Computed values

When the cyclo[CH2CH2CH2CHCH] surface species on cobalt (0001) is calculated with r2SCAN+rVV10//rev-vdW-DF2 (remark: the same calculation in rev-vdW-DF2 missed its lab check), the adsorption energy (negative values indicate binding) is -1.35 eV and the ΔEf [CH4(g)/H2(g) reference] is 4.07 eV.
We ran RPBE-D3//r2SCAN+rVV10 on CF2 adsorbed on 4H-SiC(0001), with one OH on each top Si atom (coverage 1.02 per nm², intact) (remark: not checked against measurements; an idealized termination; at best metastable, as a reacted form is lower in r2SCAN+rVV10) and found that its E_ads (negative for stable adsorption) is -0.17 eV.
When SiH4 adsorbed on monolayer MoS2 (freestanding) (molecularly adsorbed at 0.72 per nm²) is calculated with r2SCAN+rVV10 (remark: not checked against measurements), the E_ads (negative for stable adsorption) is -0.18 eV.
When AlMe3 adsorbed on AlN(0001), with NH2 on three in four of the top Al atoms and NH3 on the rest (molecularly adsorbed at 1.00 per nm²) is calculated with rev-vdW-DF2//r2SCAN+rVV10 (remark: not checked against measurements; the slab has an unscreened polarization field; counts from the monomer, though the vapour can be largely dimers), the E_ads (negative for stable adsorption) is -0.94 eV.
We ran ωB97M-V//r2SCAN+rVV10 on atomic O adsorbed on fluorinated bixbyite In2O3(111), with 10.1 F per nm² (adsorbate surface density 0.56 × 10¹⁸ m⁻²) (remark: not checked against measurements; one of several forms of this termination; a bond of the surface opens) and found that its E_ads (negative for stable adsorption) is -1.64 eV and its adsorption energy referenced to half a gas-phase O2 molecule is 1.03 eV.
We ran rev-vdW-DF2//r2SCAN+rVV10 on clean alpha-phase MoO3(010) substrate after SiCl4 adsorption (molecularly adsorbed at 0.77 per nm²) (remark: not checked against measurements) and found that its E_ads (negative for stable adsorption) is -0.26 eV.
We ran ωB97M-V//r2SCAN+rVV10 on EtI adsorbed on dried amorphous SiO2, with strained, exposed Si and 1.4 free OH per nm² (molecularly adsorbed at 0.69 per nm²) (remark: the same calculation in r2SCAN+rVV10 missed its lab check; one small patch, and a learned potential made the glass; the surface is metastable, as it has a lower form) and found that its E_ads (negative for stable adsorption) is -0.67 eV.
When Ru(EtCp)2 adsorbed on a free monolayer of h-BN (molecularly adsorbed at 0.74 per nm²) is calculated with HSE06-D3//r2SCAN+rVV10 (remark: not checked against measurements), the E_ads (negative for stable adsorption) is -0.76 eV.